formula & symmetry & case & theory & remark & result \\
\hline
ordered Cd$_{0.5}$Hg$_{0.5}$S & R$\bar{3}$m & - & GGA-PBEsol & - & formation energy -0.30 eV/atom \\
SrCaVO3 & P2/m & 1 + 1 superlattice & mTASK & not the ground state & net magnetic moment 0.50 μB/atom \\
K6OSe2 & P-3m1 & - & HSE & - & onset of strong absorption (10 per μm) 3.786 eV; reflectance at 589 nm 10.05 %; refractive index at 589 nm 1.928; extinction coefficient at 589 nm 0.000; refractive index at 193 nm 2.098; extinction coefficient at 193 nm 1.583 \\
cubic antiperovskite Ba$_{3}$SnO & - & - & LAK & - & calculated band gap 0.00 eV \\
CrFeSi2 & Fm-3m & - & PBEsol+DMFT & - & largest lasting moment of a d shell in the paramagnet 0.713 μB; largest instantaneous moment of a d shell 1.948 μB; mass enhancement of the quasiparticles 1.533 \\
Ba$_{2}$SnPbO$_{6}$ & P4/mmm & 2 + 2 superlattice & r²SCAN+rVV10 & - & density of states within about 0.4 eV of the Fermi level 0.191 states/eV per atom \\
Pt6AgAu & P4/mmm & 3 + 3 superlattice & MACE-MPA-0 (machine-learned potential) & - & formation energy 0.06 eV/atom \\
ZrIr2Cu & P4/mmm & - & PET-OMat-S (machine-learned potential) & - & volume 15.3 Å³/atom \\
CuTlSe$_{2}$ & I$\bar{4}$2d & - & r²SCAN+D3(BJ) & - & calculated band gap 0.00 eV \\
Rh2SnSiS2 & P21 & 2 + 2 superlattice & r²SCAN & - & formation energy -0.56 eV/atom \\
WNbSe2S2 & P-6m2 & 2 + 2 superlattice & DFT-LDA & doubtful: it includes the strain energy of another functional's geometry & formation energy -0.92 eV/atom \\
HoCsS$_{2}$ & R$\bar{3}$m & - & MVS & not the ground state & largest spin moment on one atom 3.923 μB \\